Formula & Symmetry & System & Method & Remark & Result & measured \\
\hline
zinc-blende AlAs & - & at 2 GPa & DFT-LDA & - & directional harmonic mean hole mass ⟨1/m$_h$*⟩⁻¹ 0.234 m_e & - \\
ZnGeN$_2$ & R$\bar{3}$m & - & vdW-DF-C09 & - & directional harmonic mean hole mass ⟨1/m$_h$*⟩⁻¹ 0.613 m_e & - \\
rock-salt PbSe & Fm$\bar{3}$m & +1.5% biaxial strain in the (001) plane & DFT (PBEsol) & doubtful: the gap is so narrow that the bands may be inverted & directional harmonic mean hole mass ⟨1/m$_h$*⟩⁻¹ 0.105 m_e & unstrained PbSe (halite, Fm-3m): hole mass = 0.34 m_e \\
cubic BAs & F$\bar{4}$3m & +1.2% biaxial strain in the (111) plane & GFN1-xTB (tight binding) & - & directional harmonic mean hole mass ⟨1/m$_h$*⟩⁻¹ 0.203 m_e; E(ε) − E(0) 4.542 meV atom⁻¹; average in-plane stress (tensile positive) 4.518 GPa & - \\
ZnSiN$_2$ & R3m & +1.5% biaxial strain in the (0001) plane, other dimensions held & PBEsol+D3(BJ) & - & directional harmonic mean hole mass ⟨1/m$_h$*⟩⁻¹ 0.507 m_e & - \\
CdInGaTe$_4$ & I$\bar{4}$ & - & DFT-LDA & - & directional harmonic mean hole mass ⟨1/m$_h$*⟩⁻¹ 0.156 m_e; G$_H$ 18.79 GPa; Hill-averaged Young's modulus 47.88 GPa; C11 51.42 GPa; C12 28.96 GPa; C13 26.91 GPa & - \\
hexagonal diamond Si & - & at 8 GPa & rSCAN & - & directional harmonic mean hole mass ⟨1/m$_h$*⟩⁻¹ 0.258 m_e & Si (phase not stated) at ambient pressure: hole mass = 0.16 m_e (lowest hole mass) \\
zinc-blende CdS & F$\bar{4}$3m & -2.25% biaxial strain in the (111) plane, other dimensions held & DFT (PBEsol) & - & directional harmonic mean hole mass ⟨1/m$_h$*⟩⁻¹ 0.277 m_e; E(ε) − E(0) 11.51 meV atom⁻¹; average in-plane stress (tensile positive) -3.388 GPa & unstrained CdS (P63mc): hole mass = 0.8 m_e (300 K) \\
BaCu2Se2 & I4/mmm & -1% biaxial strain in the (001) plane & r2SCAN meta-GGA & doubtful & directional harmonic mean hole mass ⟨1/m$_h$*⟩⁻¹ 0.356 m_e & - \\
Ga$_2$ScN$_3$ & I$\bar{4}$m2 & on the lattice of Ga2AlN3 & DFT (PBEsol) & - & directional harmonic mean hole mass ⟨1/m$_h$*⟩⁻¹ 0.923 m_e & - \\
cassiterite (SnO$_2$) & - & -1.5% biaxial strain in the (001) plane & MS2 & - & directional harmonic mean hole mass ⟨1/m$_h$*⟩⁻¹ 1.404 m_e & - \\
YScGaN3 & P3m1 & on the lattice of YScInN3 & DFT (PBEsol) & - & directional harmonic mean hole mass ⟨1/m$_h$*⟩⁻¹ 0.594 m_e & - \\
GaAl$_2$SbAs$_2$ & I$\bar{4}$m2 & - & r2SCAN meta-GGA & - & directional harmonic mean hole mass ⟨1/m$_h$*⟩⁻¹ 0.193 m_e & - \\
MgZn$_2$SSe$_2$ & I$\bar{4}$m2 & - & mBJ & - & directional harmonic mean hole mass ⟨1/m$_h$*⟩⁻¹ 0.548 m_e & - \\
Au2S & Pn-3m & at 2 GPa & PBE+D4 & - & directional harmonic mean hole mass ⟨1/m$_h$*⟩⁻¹ 0.398 m_e & - \\
rock-salt NaCl & Fm-3m & - & DFT-LDA & - & directional harmonic mean hole mass ⟨1/m$_h$*⟩⁻¹ 1.125 m_e & - \\